Simulation summary

PBE predicts that NbTaSc<sub>2</sub>Li<sub>4</sub>S<sub>8</sub> (space group C2/m) has a crystallographic density D<sub>x</sub> of 3.968 g/cm^3, an average nearest-neighbor distance ⟨d<sub>NN</sub>⟩ of 2.539 Å, an a-axis length of 12.29 Å, a b-axis lattice constant of 7.000 Å, a cell length c of 8.785 Å and a ∠(a, c) of the conventional cell of 134.1 °.

r2SCAN gives NbAlO<sub>4</sub> (space group Cmc2<sub>1</sub>) a crystallographic density D<sub>x</sub> of 4.264 g/cm^3, an average nearest-neighbor distance ⟨d<sub>NN</sub>⟩ of 1.826 Å, an a-axis length of 3.567 Å, a b-axis lattice constant of 16.15 Å, a cell length c of 4.973 Å and an average nearest-neighbor distance around Nb (CN = 5) of 1.950 Å.